Crystal	System	Method	Remark	Result
amorphous In-Ga oxide (In:Ga = 3:1)	hydroxyl's O at interstitial H (charge +1)	LAK with a full core hole on r2SCAN geometries	such values missed their lab check; a learned potential made the glass; some sites aren't minima in HSE06; some sites include a lasting rearrangement of the glass	average O K-edge XAS onset for the 3 atoms with 1 In and 1 Ga nearest neighbors (σ_abs = 0.25 Mb, 1 eV broadening, calibrated against the measured peak of ZnO) 533.36 eV; centroid of the O K-edge X-ray absorption spectrum between 528 and 548 eV, broadened by 1 eV, aligned to the experimental peak of ZnO and averaged over 33 sites 539.30 eV; center of gravity of the O K-edge absorption spectrum between 528 and 548 eV (broadened by 1 eV, calibrated against the measured peak of ZnO, lowest of 33 sites) 538.80 eV; center of gravity of the O K-edge absorption spectrum between 528 and 548 eV (broadened by 1 eV, calibrated against the measured peak of ZnO, highest of 33 sites) 540.31 eV; 1σ of the O K-edge XANES centroid (N = 33 sites) 0.34 eV; mean O K-edge absorption centroid energy of the 9 O atoms bonded to 2 In and 1 Ga (window 528–548 eV, broadening 1 eV, energy scale calibrated to the measured peak of ZnO) 539.50 eV
a-In–Ga–Zn–O with cation ratio In:Ga:Zn = 1:4:1	O atom (neighbours Ga at 1.83 Å (which has 4 O), Ga at 1.87 Å (5 O), Ga at 2.26 Å (6 O)), melt-quench model no. 8, without defects, 1 eV smearing, energy calibration from the experimental ZnO peak position	r2SCAN with half a core hole	such values missed their lab check; a learned potential made the glass	X-ray absorption onset E_onset at the O K edge (0.25 Mb criterion) 532.46 eV; normalized first moment of the O K-edge XAS spectrum over 528–548 eV 538.74 eV; energy position of peak 1 of 2 in the O K-edge X-ray absorption near-edge structure 535.3 eV; energy of the 2nd of 2 peaks in the O K-edge XANES 545.0 eV